Calculated properties

| Crystal | System | Theory | Remark | Result |
|---|---|---|---|---|
| gaseous Ir(acac)3 | acac: acetylacetonate | PBE0-D3(BJ) | - | dipole moment (magnitude) 0.02 D; ε_HOMO -5.65 eV; theoretical HOMO/LUMO gap, ΔE(H-L) 4.68 eV; zero-point energy 898.5 kJ mol⁻¹; S°(298 K) 684 J/(mol K) |
| short-circuited Mo(110)/wurtzite Al0.67Sc0.33N(0001)/Mo(110) capacitor | 8 cation planes thick, ordered alloy with zigzag chains of the rarer cation, bcc Mo strained to fit the film, abrupt single-domain model, with 1 N added for each outermost cation at its top interface, polarized away from the top interface | RPBE on r²SCAN+rVV10 geometries | not checked against measurements; an electrode reconstructed | change in the top electron barrier on going from the stoichiometric to the off-stoichiometric interface 1.00 eV |
| amorphous SiOCN with 11% H (modelled as Si40O40N18C10H14) | one NH3 molecule, at one cell's bottleneck, in a ring of 10 Si, 3 N and 7 O atoms, centred 2.12 Å from the nearest atom of the undisturbed glass, closest contact H to H 1.96 Å | transition-state theory on r²SCAN+rVV10 | not checked against measurements; the glass is a bond-switching model; uncertain by an order of magnitude or more; a real film may be far more permeable | log10 of that cell's dilute-gas permeability in mol/(m s Pa) at 200 °C -13.5; log10 of that cell's dilute-gas permeability in mol/(m s Pa) at 400 °C -14.0 |
| gas-phase reaction Cu(dmap) + H2O → Cu(OH) + Hdmap | dmap: 1-dimethylamino-2-propoxo | ωB97M-V//PBE0-D3(BJ) | not checked against measurements; unsure, as CCSD(T) disagrees | 298 K reaction enthalpy 46.2 kJ mol⁻¹; Δ_rG (298 K, 1 bar) 38 kJ mol⁻¹; Δ_rG (500 K, 1 bar) 33 kJ mol⁻¹; Δ_rG (700 K, 1 bar) 29 kJ mol⁻¹ |